DFT results

We ran optB88-vdW//rev-vdW-DF2 on chlorine transfer to the surface (WCl5* → WCl4* + Cl*) on tetragonal WSi2(112) with Si termination and an initial Si adatom density of 14.5 nm⁻² (1.24 nm² cell) (remark: the same calculation in rev-vdW-DF2 missed its lab check on clean surfaces' barriers; the search may have missed a lower arrangement of the layer) and found that its Ea from the adsorbed reactant is 0.17 eV, its ETS − E(gas-phase reactant) is -2.75 eV and its change in transition-state energy from the clean surface, with both energies relative to the gas is 0.05 eV.
We ran ωB97M-V//r2SCAN+rVV10 with a CCSD(T) cluster correction on the reaction O-Mo(NMe2)3* + H2O → O-Mo(NMe2)2(OH)* + HNMe2 (co-reactant's ligand exchange; following O-H* + Mo(NMe2)4 → O-Mo(NMe2)3* + HNMe2; the grafted Mo is bonded to one O of the surface) on silanol-terminated SiO2(101) in the α-cristobalite structure, αOH = 4.9 OH/nm² (single silanols only) (1.63 nm² cell) (remark: not checked against measurements) and found that its pre-reaction adsorption energy, negative when bound is -0.58 eV and its energy of the separated products relative to the separated reactants is 0.27 eV.
When interstitial O in a non-crystalline In-Ga-Zn mixed oxide (In:Ga:Zn = 3:1:1 by moles of metal) (at a site where it rests at charge 0 as a peroxide ion, with O bonded to In at 2.19 Å, In at 2.24 Å, and O bonded to Zn at 2.05 Å, In at 2.21 Å, In at 2.22 Å) is calculated with HSE (remark: a learned potential made the glass; not checked against measurements, and a related check on crystals missed; the RPA puts such levels lower in energy; one site in one model), the (-2/0) transition level below the conduction band is 0.59 eV.
When N_O in a-InGaZnO4 (cooling rate 270 K/ps) (at an O site originally bonded to Ga at 1.90 Å, Ga at 2.04 Å, In at 2.12 Å, In at 2.30 Å) is calculated with HSE (remark: a learned potential made the glass; not checked against measurements, and a related check on crystals missed; one site in one model), the O vacancy filling energy relative to ½N2 (q = 0 empty, q = -1 filled, EF at the CBM, negative if exothermic) is 0.17 eV and the O vacancy filling energy relative to ½N2 (q = +2 empty, q = -1 filled, EF at the CBM, negative if exothermic) is 1.31 eV.
When AlH(CH3)F adsorbed on an aluminum-terminated γ-TiAl(110) slab is calculated with optB88-vdW//rev-vdW-DF2 (remark: the same calculation in rev-vdW-DF2 missed its lab check), the adsorption energy E_ads (negative = bound) is -1.81 eV and the E_f (vs. Al(s), CH4(g), HF(g), H2(g)) is -2.32 eV.
When a Cl atom (in Cl2MoO; bonded to Mo, and to Ru of the surface) of the adsorbed product of the step MoO2Cl2 → MoOCl2* + O* on Ru(0001) (clean surface) (coverage 0.99 per nm²) is calculated with r2SCAN ΔSCF on r2SCAN+rVV10 geometries (remark: its lab check passed, but had no case like this; the product may have lower forms), the Cl 2p3/2 core-level binding energy relative to EF (calibrated against one experimental peak) is 198.86 eV.
We ran PBEsol ΔSCF on r2SCAN+rVV10 geometries on a surface O atom (bonded to Ge, and to B of the adsorbate; level with the adsorbate-free surface's top heavy atom) beside the adsorbed product of the step O-H* + BCl3 → O-BCl2* + HCl on Ge(100)-(2×1):H,OH with one of each on every dimer and all OH along the same edge of the row (coverage 0.78 per nm²) (remark: its lab check passed, but had no case like this; the product may have lower forms) and found that its O 1s XPS binding energy referred to the vacuum level of the surface before adsorption and calibrated to a single measured peak is 536.42 eV.
We ran r2SCAN+rVV10 on atomic Cl adsorbed on bare β-Ga2O3(010) (coverage 0.73 per nm²) (remark: the gap nearly closes, so it's sensitive to the cell and method; the surface is metastable, as it has a lower form) and found that its nonlocal dispersion component of E_ads is -0.12 eV, its change in zero-point energy upon adsorption is 0.04 eV and its highest harmonic vibrational frequency of the adsorbate is 301 cm⁻¹.
We ran HSE on a V_{Ga}-O_{N} pair in GaN (charge 0, spin 1, about Cs symmetry, nucleus: N with 3 Ga at 1.92 to 1.93 Å, with the most spin, mean of 2 alike) (remark: the ground state is unsure) and found that its isotropic ¹⁴N hfcc is 18.2 MHz, its axial part b of the ¹⁴N hyperfine interaction (A∥ = a_iso + 2b) is 19.0 MHz, its ¹⁴N nuclear quadrupole coupling constant is 4.17 MHz, its asymmetry of the EFG tensor is 0.04, its Voronoi atomic spin population ρ is 0.839 electrons and its PAW-sphere s spin population of the atom is 0.023 electrons.
When SiHF3* decomposition to SiHF2* + F* on the Si termination of C49-TiSi2(021) in the a < c < b cell setting is calculated with harmonic transition-state theory on r2SCAN+rVV10//rev-vdW-DF2 (remark: the same calculation in rev-vdW-DF2 missed its lab check on barriers), the log10 of the forward rate constant in s⁻¹ at 200 °C is 5.8, the log10 of the forward rate constant in s⁻¹ at 300 °C is 6.8, the log10 of the forward rate constant in s⁻¹ at 400 °C is 7.4, the log10(k_rev/s⁻¹) at 300 °C, per site at unit coverages is 3.7 and the common logarithm of the reaction probability per molecule striking the surface from the gas at 300 °C is -6.7.
When the gas-phase dissociative electron attachment e⁻ + FeCpCl → FeCl + Cp⁻ is calculated with PBE0-D3(BJ)//ωB97X-D3(BJ) (remark: not checked against measurements; a ground state's spin is unsure), the 0 K thermochemical limit for the reaction is 1.99 eV.
When the reaction BuCN → C5H8N* + H* (by C-H scission; BuCN = pentanenitrile) on bare W(110) (1.13 nm² cell) is calculated with rev-vdW-DF2//r2SCAN+rVV10 (remark: not checked against measurements), the E(adsorbed products) − E(separated reactants) is -3.88 eV.
When gaseous BH3(PMe3) (name: trihydrido(trimethylphosphine)boron) is calculated with ωB97M-V without VV10//ωB97X-D3(BJ) (remark: not checked against measurements), the static electronic polarizability (αxx + αyy + αzz)/3 is 12.4 Å3.
When an O atom (bonded to 1 In and 3 Zn; 3.50 Å from the defect) at an O vacancy holding one H (charge +1; as H on metal; the missing O was bonded to 1 In, 1 Ga and 2 Zn; nearest metals Zn at 1.6 Å, In at 2.0 Å, Ga at 2.5 Å, Zn at 3.1 Å and Zn at 3.3 Å) in amorphous In-Ga-Zn-O (In:Ga:Zn = 1:1:2) is calculated with HSE06 on r2SCAN geometries (remark: such values missed their lab check; a learned potential made the glass; includes a lasting rearrangement of the glass), the C_Q(¹⁷O) is -1.48 MHz.
When a vacant O site near the interface of (001)-oriented monoclinic HfO2 on amorphous SiO2 (2.5 Å into the monoclinic HfO2 from interface 1, total charge 0, reaction: among the atoms of the O vacancy + H2, a step that breaks Hf-H and forms Hf-H and Hf-H) is calculated with r2SCAN+rVV10 (remark: one path at one site in one model; the start was held apart, and is no minimum; the path dips below its end; the products have a lower arrangement; not checked against measurements), the energy difference between final and initial states, E_f − Ei is -0.96 eV.
We ran CCSD(T)//ωB97X-D3(BJ) on the gas-phase dissociative electron attachment e⁻ + In(OMe)2 → In(OMe)⁻ + OCH3 (remark: not checked against measurements) and found that its 0 K thermochemical limit for the reaction is 0.99 eV.